Calculated properties

When a Br atom (in Br2Si; bonded to Si, and to Ti of the surface; one of 2 alike) of reacted SiBr4 (split into Br2Si (on Si and Ti) and 2 × Br (on Ti)) on bare C54-TiSi2(001) (coverage 0.64 per nm²) is calculated with RPBE ΔSCF on r2SCAN+rVV10 geometries (remark: its lab check passed, but had no case like this; the thin slab distorts; the surface is metastable, as it has a lower form; other products may be lower), the Br 3d5/2 core-level binding energy relative to EF (calibrated against one experimental peak) is 69.52 eV.
When a Br atom (bonded to 3 Pd of the surface) of reacted HBr (split into Br (on Pd) and H (on Pd)) on bare Pd(111) (coverage 0.95 per nm²) is calculated with RPBE ΔSCF on r2SCAN+rVV10 geometries (remark: other products may be lower), the Br 3d5/2 core-level binding energy relative to EF (calibrated against one experimental peak) is 68.69 eV.
We ran PBEsol ΔSCF on r2SCAN+rVV10 geometries on a Br atom (bonded to 3 Pt of the surface) of reacted HBr (split into Br (on Pt) and H (on Pt)) on clean Pt(111) surface (θ = 0.94 nm⁻²) (remark: other products may be lower) and found that its Br 3d5/2 core-level binding energy relative to EF (calibrated against one experimental peak) is 69.07 eV.
When a Br atom (bonded to Si of the surface; one of 2 alike) of reacted Br2 (split into 2 × Br (on Si)) on Si(100)-(2×1), with one OH and one H on each dimer, and every OH on the same side of the row (coverage 0.85 per nm²) is calculated with r2SCAN ΔSCF on r2SCAN+rVV10 geometries (remark: its lab check passed, but had no case like this; the surface is metastable, as it has a lower form; other products may be lower), the Br 3d5/2 core-level binding energy (CLBE, from the surface's pre-adsorption vacuum level, aligned to one measured peak) is 73.98 eV.